crystal	space group	functional	result
Al₃Ir₂NiZr₂Hf	Amm2	r²SCAN	mean atoms-in-molecules (AIM) basin volume for Hf 13.4 Å³; mean atoms-in-molecules (AIM) basin volume for Zr 13.4 Å³; mean atoms-in-molecules (AIM) basin volume for Ni 25.0 Å³; mean atoms-in-molecules (AIM) basin volume for Ir 28.7 Å³; mean atoms-in-molecules (AIM) basin volume for Al 9.3 Å³
PdBa₄TeI₂	P2/m	r²SCAN+rVV10	mean atoms-in-molecules (AIM) basin volume for Ba 31.2 Å³; mean atoms-in-molecules (AIM) basin volume for Pd 46.4 Å³; mean atoms-in-molecules (AIM) basin volume for Te 53.8 Å³; mean atoms-in-molecules (AIM) basin volume for I 54.7 Å³